DFT results

compound & case & functional & remark & result \\
\hline
α-cristobalite SiO2(101) with 2.4 OSiMe3 and 2.4 OH per nm² & C atom (in a molecule with no bond to the surface; bonded to 3 H and C) of intact adsorbed BuOH, coverage 0.61 per nm² & r2SCAN ΔSCF on r2SCAN+rVV10 geometries & not checked against measurements; one of several forms of this termination & core-level C 1s binding-energy shift (relative to C bonded to 3 H and C in gaseous BuOH) -0.76 eV; initial-state part of the C 1s shift (relative to C bonded to 3 H and C in gaseous BuOH) 0.00 eV; final-state (screening) part of the C 1s shift (relative to C bonded to 3 H and C in gaseous BuOH) -0.76 eV \\
amorphous HfO2 with 6.7 OH per nm² & Sn atom (bonded to 4 Cl, and to 2 O of the surface) of intact adsorbed SnCl4, coverage 0.84 per nm² & r2SCAN on r2SCAN+rVV10 geometries & one small patch, and a learned potential made the glass & Bader charge of Sn (ground state) 2.26 e; Bader charge of Sn (with the core hole, counting its charge) 2.46 e; adsorbate's gain of Bader electrons with the core hole (which overstates the charge transfer) 0.24 \\